Calculations on a neutral vacancy on the manganese sublattice (next to 6 Mn) in Zr3Mn8Ga [No. 156] (36-atom simulation cell) with HSE06 hybrid DFT yield a density of states within about 0.4 eV of the Fermi level of 0.454 states/eV per atom and a spin polarisation near the Fermi level of -18.80 %.
Calculations on a neutral vacancy on the platinum sublattice in Co2Pt3Ni [No. 147] (36-atom simulation cell) with DFT (PBEsol) yield a density of states within about 0.4 eV of the Fermi level of 1.192 states/eV per atom, a spin polarisation near the Fermi level of -50.38 %, a net spin moment of the cell of 31.53 μB and a largest spin moment on one atom of 1.972 μB.
With DFT (PBEsol), we obtain for a magnesium substitutional on iridium in A15 Ti3Ir [No. 223] (1-in-8 replacement) a density of states within about 0.4 eV of the Fermi level of 1.332 states/eV per atom.
Calculations on Ag substituting for Mg (site 2 of 2) in Mg4NiZn [Fmmm] (1 in 16) with r2SCAN meta-GGA yield a density of states within about 0.4 eV of the Fermi level of 0.393 states/eV per atom.
With vdW-DF-cx, we obtain for an arsenic substitutional on nitrogen (site 4 of 6) in NbW6CN6 [No. 156] (doped with 16.7% arsenic) a density of states within about 0.4 eV of the Fermi level of 0.412 states/eV per atom.
With HSE12s, we obtain for a manganese substitutional on titanium in MAX-phase Ti2GaN (1-in-16 replacement) a density of states within about 0.4 eV of the Fermi level of 0.283 states/eV per atom, a spin polarisation near the Fermi level of -9.04 %, a net spin moment of the cell of 4.229 μB and a largest spin moment on one atom of 4.127 μB.
Calculations on FeSi-type PdAl with optB88-vdW yield a density of states within about 0.4 eV of the Fermi level of 0.272 states/eV per atom.
Calculations on a neutral vacancy on the copper sublattice in CaCu6O8 [No. 225] (30-atom simulation cell) with r2SCAN+D4 yield a density of states within about 0.4 eV of the Fermi level of 0.407 states/eV per atom.
With DFT-LDA, we obtain for a tantalum substitutional on titanium in ScHfTi2Sb2 [No. 107] (1-in-10 replacement) a density of states within about 0.4 eV of the Fermi level of 0.826 states/eV per atom.
With SOGGA, we obtain for a neutral interstitial neon atom in HfZr6In [No. 187] (24-atom simulation cell) a density of states within about 0.4 eV of the Fermi level of 0.985 states/eV per atom.
Calculations on Co8CN3 [No. 12] with r2SCAN meta-GGA yield a density of states within about 0.4 eV of the Fermi level of 0.866 states/eV per atom and an energy of mixing from Co2N and Co2C in the Pnnm structure of -7.523 meV/atom.
Calculations on a neutral vacancy on the iridium sublattice in K2IrBr6 (potassium hexabromoiridate(IV)) [No. 225] (36-atom simulation cell) with r2SCAN meta-GGA yield a density of states within about 0.4 eV of the Fermi level of 1.090 states/eV per atom.